Simulation summary

| formula | space group | theory | unscreened Drude plasma energy [eV] | smallest principal value of unscreened ħω_p [eV] | lowest bulk plasmon energy [eV] | transparency window width above the plasmon energy [eV] | −Re(ε)/Im(ε) at a wavelength of 633 nm | opaque-surface solar absorptance α$_{sol}$ [%] |
|---|---|---|---|---|---|---|---|---|
| tetragonal CaPt$_{2}$O$_{4}$ | P4$_{2}$/mmc | DFT (r2SCAN) | 2.99 | 2.40 | 2.56 | 0.05 | 0.54 | 45 |